Simulation summary

LiNa₂I₅ (C2/m) by r2SCAN+rVV10 → theoretical lowest direct bandgap 1.69 eV
AgLi₂B₂ (R3̄m) by isotropic Eliashberg theory in PBEsol → superconducting critical temperature T_c from the isotropic Eliashberg equations 0.7 K
Y₄NaSe₅ (R3̄m) by r2SCAN+rVV10, for the best-conducting or the mean polarisation → E_pl of the lowest plasmon mode (best-conducting or average polarization) 2.07 eV
TiK₂TeO₆ (Fm3̄m) by r²SCAN → net spin moment 0.00 μ_B/atom
K3CoO4 (I-42m) by r2SCAN+U → net spin moment 0.00 μ_B/atom
PdMg₅ (P4/mmm) by r²SCAN → bandwidth of hyperbolic dispersion 0.00 eV, chroma C* 0.00, L* 94, a* (+ red, − green) 0.00, b* component in CIE L*a*b* color space 0.00, minimum plasma energy over polarizations 6.54 eV
LaTiSi3 (P63/mmc) by GGA-PBEsol → electrical resistivity due to phonon scattering at 300 K along the least resistive direction 25.26 micro-ohm cm, resistivity anisotropy ρ_max/ρ_min 1.05, phonon contribution to the electrical resistivity at 77 K (Ziman formula) 2.29 micro-ohm cm, temperature coefficient of resistivity (TCR) due to electron-phonon scattering at 300 K 0.41 % per K, electron momentum relaxation time at 300 K (Drude model) 24.8 fs, plasma frequency (PBEsol) 2.77 eV
GeTe (P63mc) by at 0 K, r2SCAN → largest clamped electro-optic coefficient 7.76 pm/V, max. n³r^S 53.5 pm/V, largest clamped electro-optic figure of merit n³r/ε with ε along the field 14.65 pm/V
SnAsPS (Pmn2₁) by r2SCAN+rVV10 → net spin moment 0.00 μ_B/atom
PbNa₂TeO₆ (R3̄), element: Te by PBEsol, harmonic → minimum PBEsol ω_opt at Γ (< 0 if imaginary) 53 1/cm, PBEsol maximum zone-center phonon frequency without the nonanalytic term 704 1/cm, lowest phonon frequency at cell-doubling q-points (PBEsol, negative if imaginary) -23 1/cm, PBEsol minimum phonon frequency ω_min (negative if imaginary, otherwise set to 0) -23 1/cm, PBEsol highest phonon frequency ω_max 711 1/cm
AuLiS₂ (P4₂/mmc) by r2SCAN+rVV10 → min. optical phonon freq. (Γ point) 26 1/cm, max. Gamma-point phonon frequency (incl. LO/TO splitting) 478 1/cm
AgBaF₅ (I4̄m2) by r2SCAN+rVV10 → net spin moment 0.00 μ_B/atom